| Formula | System | Method | Remark | Segregation energy relative to a substitutional site in bulk NiSi (negative = favorable segregation) [eV] |
|---|---|---|---|---|
| W substituting for Ni at the (101) twin boundary in MnP-type NiSi | substituting for Ni 1.7 Å from the boundary plane, one solute atom per 1.01 nm² | r²SCAN | not checked against measurements | 0.20 |